Calculated properties

Within r2SCAN+rVV10, (2,4-dimethylpentadienyl)(ethylcyclopentadienyl)ruthenium adsorbed on TiN(111), with a full layer of O in the places of the next N, and H on one O in three (coverage 1.08 per nm², intact) (remark: an idealized termination) is found to have a net Bader charge of the adsorbate of 0.06 e and an adsorbate-induced work-function shift, Δφ of -0.46 eV.